Formula  System  Functional  Remark  Result
pristine TiN(100)  one impact of a neutral 50 eV Ar atom, incident at 55° from the normal, on a line that passes 1.89 Å from N at the top and 1.72 Å from Ti 0.2 Å below the top, slab at 0 K, depths below the host's highest atom, negative above it  r2SCAN molecular dynamics  one trajectory, not a mean  net potential-energy increase ΔEp after 0.8 fs -0.03 eV; net potential-energy increase ΔEp after 5 fs -0.04 eV; net potential-energy increase ΔEp after 9.2 fs -0.04 eV; net potential-energy increase ΔEp after 13.4 fs 0.04 eV; net potential-energy increase ΔEp after 17.6 fs 0.47 eV; net potential-energy increase ΔEp after 21.8 fs 1.64 eV
otherwise clean Ge(111)-(2×2) with adatoms  reaction Br* + H* → HBr(g) (recombinative desorption) at an adatom and the nearest rest atom (Ge-Br and Sn-H), 1.66 nm² surface cell  r2SCAN+rVV10  -  ΔE_ZPE of activation -0.08 eV; zero-point vibrational contribution to the energy of reaction to the separated products -0.04 eV